Simulation summary

compound	system	theory	remark	change in the ferromagnetic slab's spin magnetic moment on monolayer formation [μB per molecule]
bare (111)-oriented nickel surface	ordered monolayer of the carboxylic acid C7H5F9O2 (R-COOH → RCOO* + ½ H2, R = 1H,1H,2H,2H-perfluorohexyl), molecules packed at 2.75 per nm², 1 to a cell	optB88-vdW on rev-vdW-DF2 geometries	not checked against measurements; uncertain by about 0.2 μB	0.0